Crystal & Case & Functional & Remark & Nuclear quadrupole coupling constant C_Q of ¹⁷O [MHz] & Electric field gradient asymmetry parameter \\
\hline
amorphous phase of In-Ga-Zn-O with 1:4:1 cation stoichiometry & O atom (bonded to 1 Ga and 2 Zn; 3.91 Å from the defect) at an O vacancy (charge 0; the missing O was bonded to 2 Ga and 1 Zn; nearest metals Ga at 1.5 Å, Ga at 1.6 Å, Zn at 2.2 Å, Zn at 3.6 Å and Zn at 3.6 Å) & r²SCAN & such values missed their lab check; a learned potential made the glass & 3.16 & 0.72 \\